formula  case  functional  remark  quadrupole coupling C_Q of ²H [MHz]  field-gradient asymmetry η
glassy InGaZnO₄  H atom (of a hydroxyl; nearest O at 0.993 and 1.71 Å; its O has Zn at 1.97 Å (which has 4 O), Zn at 2.10 Å (5 O), In at 2.18 Å (6 O)) at interstitial H (charge -1; as a hydroxyl; nearest metals Zn at 2.4 Å, Zn at 2.5 Å, Zn at 2.6 Å, In at 2.6 Å and Ga at 2.8 Å)  r2SCAN  such values missed their lab check, which had only other elements; a learned potential made the glass; it may ionize in a larger cell; metals trap two of the electrons, and in HSE06 such forms are almost never as stable as charge +1  0.207  0.02
amorphous In-Zn oxide (In:Zn = 1:2)  H atom (of a hydroxyl; nearest O at 0.980 and 1.80 Å; its O has In at 2.09 Å (which has 5 O), In at 2.17 Å (6 O)) at interstitial H (charge +1; as a hydroxyl; nearest metals Zn at 2.3 Å, In at 2.6 Å, In at 2.8 Å, In at 2.9 Å and Zn at 3.2 Å)  LAK on r²SCAN geometries  such values missed their lab check, which had only other elements; a learned potential made the glass  0.242  0.11